BaMgRu2O8 [I-4] by LAK (remark: doubtful: it includes the strain energy of another functional's geometry) -> formation energy referenced to the I41/a phases of BaRuO<sub>4</sub> and MgRuO<sub>4</sub> 119.4 meV atom⁻¹